DFT results

harmonic transition-state theory on rev-vdW-DF2 gives SiF3CH3* → SiF2CH3* + F* on the Si-terminated tetragonal MoSi2(112) surface (remark: this method missed its lab check on barriers) a log10 kf(200 °C) in s⁻¹ of 1.6, a log10 kf(300 °C) in s⁻¹ of 3.4, a log10 kf(400 °C) in s⁻¹ of 4.7, a log10 of the reverse reaction rate per site in s⁻¹ at unit coverages and 300 °C of -2.6 and a log10 of the reactive sticking coefficient at 300 °C of -9.7.